HSE06 hybrid DFT predicts that the (Ga$_\text{Al}$–V$_\text{O}$) defect complex in α-Al$_2$O$_3$ (charge -1, spin 1/2, about C1 symmetry, nucleus: Ga with 3 O at 1.99 to 2.21 Å, part of the defect and with the most spin) has a C$_Q$(⁶⁹Ga) of 59.9 MHz, an electric field gradient asymmetry parameter of 0.43, a Voronoi spin population of the atom of 0.295 electrons, a l = 0 projected spin population in the atom's PAW sphere of 0.034 electrons, a p-projected spin magnetization within the atom's PAW sphere of 0.178 electrons and a N$_d$↑ − N$_d$↓ in the atom's PAW sphere of 0.022 electrons. r²SCAN+rVV10 gives the ligand transfer O* + BBr3 → O-BBr2* + Br*, which hands Br to a top Zr atom (originally bonded to 6 O) on unmodified ($\bar{1}$11) face of monoclinic-phase ZrO$_2$ (surface area of 1.33 nm² per cell) (remark: not checked against measurements; a higher saddle may lie on the way; the ligand ends on another atom; the saddle covers only a later part of the step) an intrinsic activation energy (relative to the adsorbed reactant) of 0.03 eV and a transition state energy with respect to the separated reactants of -3.10 eV. RPBE on r²SCAN geometries predicts that the recoil ejection of H from the surface of clean Si(100)-p(2×2) (buckled dimers) + 0.8 HCl/nm² (outward normal impulse on the hydrogen atom, bound to 1 surface silicon atom and recessed 0.49 Å from the highest atom, 1.18 nm² simulation cell at 0 K) (remark: the same calculation in r2SCAN missed its lab check on differences between elements' cohesive energies) has an energy cost of removing a neutral hydrogen atom with all atomic positions fixed of 3.32 eV. r2SCAN meta-GGA predicts that the (Si$_\text{Ga}$–Zn$_\text{Ga}$) defect complex in GaAs (minimum-energy configuration at every charge state) has a relaxation volume in charge state 0 of -4.3 Å^3, a lowest (most negative or least positive) strain derivative of the formation energy among defect orientations, (001) biaxial tension, q = 0 of 20 meV/%, a maximum dE_f/dε over defect orientations for biaxial tensile strain in the (001) plane, charge state 0 of 24 meV/%, a strain sensitivity of the defect formation energy under [110] uniaxial tensile stress, signed minimum over orientations (q = 0) of 9 meV/% and a strain derivative of the defect formation energy for uniaxial stress along [110] (tensile strain positive), charge state 0, maximum over defect orientations of 12 meV/%. LAK on r²SCAN geometries predicts that a Ga atom (bonded to 4 O; to 5 O without the defect; 2.52 Å from the defect) at an O vacancy (charge +2; the missing O was bonded to 2 Ga and 2 Zn; nearest metals Ga at 1.7 Å, Zn at 2.1 Å, Ga at 2.5 Å, Zn at 2.7 Å and Ga at 3.1 Å) in low-density amorphous InGaZnO$_4$ (4.75 g/cm³) (remark: such values missed their lab check; a learned potential made the glass; includes a lasting rearrangement of the glass) has a C_Q(⁷¹Ga) of -8.3 MHz. HISS gives a Si dangling bond (backed by two Si and one Ge, a centre of the Pb family) with Al in place of the Si near the interface of SiO$_2$/Si$_{0.75}$Ge$_{0.25}$(001) strained to Si (0.9 Å from interface 1 on the Si$_{0.75}$Ge$_{0.25}$ side) (remark: one site in one model; shallow levels aren't counted) a stable charge state q for E$_F$ anywhere in the Si$_{0.75}$Ge$_{0.25}$ band gap of 0.00 e. r2SCAN meta-GGA gives Mg_Re at the (0001) I2 stacking fault in Re (space group P6$_3$/mmc, No. 194) (remark: this method missed its lab check) a Δγ per 1% of sites (dilute random solution estimate) of -17.8 mJ/m². r2SCAN meta-GGA predicts that Li on Al's site next to S on N's site in wurtzite AlN (space group P63mc) (in its lowest form at each charge) (remark: not checked against measurements) has a lowest principal value of the elastic dipole tensor for q = +1, E$_F$ = E$_{VBM}$ (positive = expansive) of 15.5 eV, a middle principal elastic dipole moment at charge +1, Fermi level at VBM (sign convention: positive expands the crystal) of 16.2 eV and a largest elastic dipole eigenvalue at charge +1, Fermi energy at the valence-band maximum (positive if the lattice expands) of 19.9 eV. rev-vdW-DF2 on r²SCAN+rVV10 geometries predicts that a single Ar atom on a pristine freestanding 1H-WSe$_2$ monolayer (remark: r2SCAN+rVV10 missed its lab check on the few such cases measured; bonds of the sheet break open; new bonds form within the sheet) has an intrapore well energy relative to the isolated guest of 9.73 eV. HSE06 on r²SCAN geometries predicts that an In atom (neighbours O at 2.06 and 2.10 Å; H at 2.04 Å; nearest metal Zn at 3.03 Å; 2.04 Å from the defect) with the most spin in its sphere at an O vacancy holding one H (charge 0; as H on metal; the missing O was bonded to 1 In, 1 Ga and 1 Zn; nearest metals Ga at 1.7 Å, Zn at 1.9 Å, In at 2.5 Å, In at 3.7 Å and In at 3.9 Å) in amorphous In-Ga-Zn oxide (In:Ga:Zn = 2:1:1) (remark: a learned potential made the glass; it may ionize in a larger cell; this form is never the stable one in HSE06) has a site-projected s spin magnetisation (PAW sphere) of 0.267 electrons, a p-projected spin density integrated over the atomic PAW sphere of 0.085 electrons and a d component of the site-projected spin magnetisation (PAW sphere) of 0.000 electrons. r²SCAN+rVV10 gives GaN(10-10), with one F on each top Ga and one H on each top N, after replacing 6.1 N per nm² by 3 F each (0.99 nm² cell) a highest occupied state of the slab's upper half relative to the vacuum level of -8.77 eV and an E$_{LUMO}$ − E$_{vac}$ for the upper half of the slab of -5.54 eV. optB86b-vdW gives a bilayer of boron phosphide on WSSe (Se-W-S from the bottom) sliding from AbA Bc to AbA Ca stacking (stacking listed bottom to top, anions in uppercase, layers strained to a common in-plane lattice constant) (remark: not checked against measurements; only one of the two stackings is stable, so it can't switch) a change in the electrostatic potential offset (upper vacuum plateau minus lower) of -10.5 mV and a 2D ferroelectric polarization (half the magnitude of the out-of-plane dipole change per area on switching) of 0.046 pC/m. LDA + Landauer transport predicts that substitutional Mn (Si site) at the (111) twin boundary of NiSi in the MnP structure (boundary loaded with 2.63 solute atoms per nm²) (remark: the same calculation in r2SCAN missed its lab check on pure metals' clean boundaries; the solute hardly binds there; the solute's site lies off the boundary plane; the solute changed the boundary's structure; what a magnetic solute adds depends strongly on the functional; may not be converged) has an excess specific resistance relative to the clean boundary of 0.31 fΩ m², a Sharvin-corrected specific resistance of 1.75 fΩ m², an electron reflection coefficient R (mean) of 52.2 % and a Landauer conductance per unit area of 0.2980 ×10¹⁵ S/m². rev-vdW-DF2 gives CH$_3$CH$_2$I(ads) → CH$_3$CHI(ads) + H(ads) on acetylacetonate-covered Mo(110) (2.3 ligands/nm²) (1.75 nm² cell, acac: acetylacetonate) (remark: not checked against measurements; an adsorbed state may be short-lived; the layer has a lower arrangement that the search missed) a reaction energy E$_{rxn}$, non-interacting separate adsorbates of 0.06 eV. HSE06 hybrid DFT gives the (Al$_\text{Hf}$–Al$_\text{Zr}$) defect complex in HfZrO$_4$ (space group Pc, No. 7) (polar orthorhombic phase, Hf and Zr in alternate (001) planes, charge -1, spin 1/2, about C1 symmetry, nucleus: O with 1 Al at 1.95 Å, 1 Hf at 2.04 Å and 1 Zr at 2.17 Å, 2.46 Å from the atom with the most spin) (remark: this charge is never the stable one) a p-projected spin magnetization within the atom's PAW sphere of 0.085 electrons. GGA-PBEsol gives the band of the Si-O stretch of OH bonded to Si (mixed with the motion of the slab's own bonds; bend of OH bonded to Si; 2 modes per cell) at the reacting site before the step O-SiMe3* + ZnEt2 → O-ZnEt* + SiMe3Et (earlier: SiMe3(NMe2) binds at O-H and loses NMe2 as HNMe2) on hydroxylated α-cristobalite SiO$_2$(101) (single silanols, 4.9 OH/nm²) (in-plane cell area of 1.6 nm²) a mean bond length ⟨r⟩ of the stretching bonds of 1.634 angstrom. harmonic transition-state theory on optB88-vdW//rev-vdW-DF2 gives the reaction SiH3N(C(CH3)(NCH3))(CH3)* → SiH2N(C(CH3)(NCH3))(CH3)* + H* on Co/Si-terminated CoSi2(110) (remark: the same calculation in rev-vdW-DF2 missed its lab check on barriers; it probably has a faster way to split) a log10(k$_f$/s⁻¹) at 200 °C of 10.1, a log10(k$_f$/s⁻¹) at 300 °C of 10.6, a log10(k$_f$/s⁻¹) at 400 °C of 10.9, a base-10 logarithm of the per-site reverse rate constant in s⁻¹ at 300 °C and unit coverages of -0.3 and a base-10 logarithm of the reactive sticking coefficient at 300 °C of -0.5. RPBE on rescaled r²SCAN geometries predicts that P bound to the Si vacancy in Ni$_2$Si (space group Pnma, No. 62) (P coordinated by 9 Ni, vacancy formation energy included, P referenced to P2 gas and removed Si to elemental Si) (remark: not checked against measurements) has a solution energy without ZPE correction of -0.22 eV and a dissolution energy with r2SCAN zero-point correction of -0.19 eV. transition-state theory with Eckart tunneling on ωB97M-V//ωB97X-D3(BJ) predicts that the gas-phase oxygen transfer Ir(C2H4)(acac) + N2O → IrO(C2H4)(acac) + N2 (acac: acetylacetonate) (remark: this method missed its lab check on rates; spin-contaminated; needs a change of spin, so may be far slower; strong spin-orbit coupling is left out; a far lower saddle may exist) has a high-pressure-limit log₁₀(reaction efficiency per collision) on the singlet PES at 100 °C of -4.7, a high-pressure-limit log₁₀(reaction efficiency per collision) on the singlet PES at 200 °C of -4.6, a high-pressure-limit log₁₀(reaction efficiency per collision) on the singlet PES at 300 °C of -4.6 and a high-pressure-limit log₁₀(reaction efficiency per collision) on the singlet PES at 400 °C of -4.5. ωB97M-V/SMD//B3LYP-D4 predicts that the aqueous-phase reaction in which peroxyacetic acid oxidizes the Ge-Ge bond of the germanium model cluster Ge(GeH$_3$)(OH)F-GeH$_3$ (1 M etchant, +3 explicit H2O, multi-step oxidation) (remark: this method missed its lab check) has an electronic energy of the pre-reaction complex with respect to the separated reactants of -44.5 kJ mol⁻¹, a TS1 electronic energy relative to infinitely separated reactants (Ge-O bond forming, 3 H transfers) of -3.4 kJ mol⁻¹, a ΔE$_{el}$(separated reactants → intermediate adduct) of -19.9 kJ mol⁻¹ and an electronic energy of the exit-channel complex relative to the separated-reactant asymptote of -427.4 kJ mol⁻¹. r2SCAN meta-GGA gives AlSb (space group F-43m) (in tension along [110], other stresses relaxed) a transverse strain perpendicular to the loading direction and to [001] at 30% tensile strain of -0.5 %. r2SCAN meta-GGA gives Zn at the coincidence boundary between Mo (110) and Ru (0001) (1 solute per 1.05 nm², 15:16 surface unit cell match, twist angle 24.7°, Ru strain 3% and 0.9%) (remark: this method missed its lab check; an idealized interface, with no sites tried inside the Ru) a Rice-Wang change in cleavage work per impurity atom (negative when embrittling), impurity left on the Mo side of the cleaved interface of -0.55 eV and a work of separation with solute minus that without, per area (solute on the Mo side of the fracture) of -0.08 J/m2. LAK on r²SCAN geometries gives a Zn atom (bonded to 4 O; 3.89 Å from the defect) at interstitial H (charge -1; as H on metal; nearest metals Zn at 1.7 Å, Ga at 1.9 Å, Zn at 2.4 Å, Ga at 2.5 Å and In at 3.4 Å) in non-crystalline In–Ga–Zn oxide with [In]:[Ga]:[Zn] = 1:2:1 (remark: such values missed their lab check; a learned potential made the glass; usually not the lowest form at this charge) a C_Q(⁶⁷Zn) of 18.3 MHz. PBEsol ΔSCF on r²SCAN+rVV10 geometries gives a surface Zn atom (bonded to 3 O, and to N of the adsorbate; 0.1 Å above the adsorbate-free surface's top heavy atom; one of 2 alike) beside the adsorbed product of the step Zr(NMe2)4 → Zr(NMe2)3* + NMe2* on bare wurtzite ZnO(10-10) (coverage 0.75 per nm²) (remark: its lab check passed, but had no case like this; its calibration, in a metal, may not carry over; the product may have lower forms) an E$_B$(Zn 2p3/2) (adsorbate-free surface E$_{vac}$ = 0, calibrated to one experimental line) of 1026.01 eV. transition-state theory on r²SCAN+rVV10 predicts that the reaction Si-O + CH3OH → Si-OCH3 + H-O of one molecule with one Si-O bond in Si$_{22}$C$_{22}$O$_{33}$H$_{66}$ supercell representing low-k OSG (SiCOH) with one terminal methyl per Si (a single typical 1.63 Å bond between the attacked Si (bound to 3 O, 1 C) and the leaving O (bound to 2 Si, bond angle 148°)) (remark: not checked against measurements; the glass is a bond-switching model; no tunnelling or back reaction) has a log₁₀(k$_0$/s⁻¹) at 25 °C, with the zero-point term absorbed into the prefactor k$_0$ of 13.2, an intrinsic rate constant at 400 °C with the molecule in place at the bond (log10 of the value in s⁻¹) of -1.5, a log10 of the reaction rate per bond in s⁻¹ at 400 °C, in equilibrium with the gas at 1 bar of -7.5, a log₁₀(k$_0$/s⁻¹) at 400 °C, with the zero-point term absorbed into the prefactor k$_0$ of 12.3, an intrinsic rate constant at 900 °C with the molecule in place at the bond (log10 of the value in s⁻¹) of 4.1 and a log10 of the reaction rate per bond in s⁻¹ at 900 °C, in equilibrium with the gas at 1 bar of -2.6. RPBE//r²SCAN+rVV10 predicts that the reaction Hf(CF3COO)2* + Cl* + CF3COOH(g) → Hf(CF3COO)3* + HCl(g) at a top Hf atom (originally bonded to 4 O and 3 Cl) on HfO$_2$($\bar{1}$11) (monoclinic, chlorinated surface, 9.2 Cl/nm²) (surface area of 1.31 nm² per cell) (remark: not checked against measurements; includes the strain of a crowded layer; may include a rearrangement of the surface) has an energy of reaction for ligand uptake of 1.48 eV. r²SCAN+rVV10 gives a wurtzite Ga$_{0.67}$Sc$_{0.33}$N(0001) film sandwiched between two Rh(111) electrodes under short-circuit boundary conditions (8-cation-layer monodomain film, minority cations ordered in zigzag chains, sharp interfaces, fcc Rh electrodes strained to the film lattice, layer index increasing in the direction of the polarization) (remark: not checked against measurements) an average cation charge from Bader analysis in cation layer 7 of 1.69 e and an average cation charge from Bader analysis in cation layer 8 of 1.51 e. ωB97M-V/SMD//B3LYP-D4 predicts that Si-Si bond cleavage in Si(SiH$_3$)F$_2$-SiH$_3$ (a cluster model of silicon) by OH⁻ in aqueous solution (1 more explicit water molecule(s), etchant 1 M, non-lowest associative channel) (remark: this method missed its lab check; rough, as a constrained structure stands in for a saddle; with so few waters the barrier may be far off) has a Gibbs energy of activation at 25 °C taken as the largest increase from the reactants or any preceding minimum of 42.5 kJ mol⁻¹. r²SCAN+rVV10//rev-vdW-DF2 predicts that NH2 adsorbed on Ru(10-15) precovered with 1.2 chd per nm² (1.69 nm² cell, chd: 1,3-cyclohexadiene) (remark: the same calculation in rev-vdW-DF2 missed its lab check on clean surfaces) has a formation energy w.r.t. NH$_3$(g) + H$_2$(g) of -1.20 eV. HSE06 hybrid DFT gives As on Ga's site in zinc-blende GaP (space group F-43m) (net spin 1 μB at charge +1 and 0 μB at charge 0) (remark: such values missed their lab check) a free-to-bound emission linewidth at 0 K (electron capture in charge state +1) of 0.18 eV and a full width at half maximum of the emission band at 0 K for hole capture at charge 0 of 0.17 eV. r2SCAN meta-GGA gives an O atom (bonded to 3 In; 3.74 Å from the defect) at interstitial H (charge +1; as a hydroxyl; nearest metals In at 2.3 Å, Ga at 2.4 Å, Ga at 2.7 Å, In at 3.0 Å and In at 3.2 Å) in a-InGaO (In:Ga = 2:1) (remark: not checked against measurements; a learned potential made the glass; without the cell's charged background, about 0.2 eV higher per unit of positive charge; with the core hole its sign may differ) an initial-state O 1s binding energy relative to the average for oxygen in the defect-free film of -0.51 eV and an initial-state oxygen 1s core-electron binding energy minus that of the same atom without the defect of 0.15 eV. r2SCAN meta-GGA gives an O atom (bonded to 2 In and 2 Ga at 1.91 to 2.38 Å) in non-crystalline In–Ga–Zn oxide with [In]:[Ga]:[Zn] = 2:1:2 (pristine, quenched model 7) (remark: such values missed their lab check; a learned potential made the glass) a ¹⁷O QCC (C_Q) of 3.19 MHz and a quadrupolar asymmetry parameter η$_Q$ of 0.39.